Simulation summary

Formula, System, Functional, Remark, Result
the reaction CF2C(O)CC(CF)O* → CC(O)CC(CF2)O* + F* on Al/Cu-terminated η2-CuAl(001) (axes b < c < a), -, RPBE//rev-vdW-DF2, "no saddle, as the path falls straight to the products", energy of the proposed path's top above the adsorbed reactant 0.37 eV
the reaction Al(CH3CH(CH2)CH3)2(EtCp)* → Al(CH3CH(CH2)CH3)2* + (EtCp)* on Al-terminated RuAl(100), -, rev-vdW-DF2, "this method missed its lab check; an adsorbate's ring lies on the surface, and has nearly left its metal; no saddle, and the path may rise further; the top lies below the separated reactants or products", energy of the proposed path's top above the adsorbed reactant 0.05 eV
"Rh(acac)(CO)2(a) → Rh(CO)2(a) + acac(a) on B-covered Rh(211), 11.2 B per nm²", "1.78 nm² cell, acac: acetylacetonate", r2SCAN+rVV10//rev-vdW-DF2, "the same calculation in rev-vdW-DF2 missed its lab check on clean surfaces' barriers; the surface itself rearranges; no saddle, and the path may rise further; the slab's lower magnetic state isn't used", energy of the proposed path's top above the adsorbed reactant 0.76 eV
"surface reaction SiI2CH3_ads → SiICH3_ads + I_ads on Ti5Si3(0001), Si/Ti termination", -, optB88-vdW//rev-vdW-DF2, the same calculation in rev-vdW-DF2 missed its lab check; the program warned about an electronic state; no saddle was found on the path, energy of the proposed path's top above the adsorbed reactant 0.65 eV
O transfer from adsorbed MoO2I2 to the Mo/Si-terminated tetragonal MoSi2(110) surface to give MoOI2* and O*, -, r2SCAN+rVV10//rev-vdW-DF2, "the same calculation in rev-vdW-DF2 missed its lab check; it probably has a faster way to split; no saddle, as the path falls straight to the products; the top lies below the separated reactants or products", energy of the proposed path's top above the adsorbed reactant -0.13 eV; energy of the proposed path's top relative to the gas-phase reactant -4.74 eV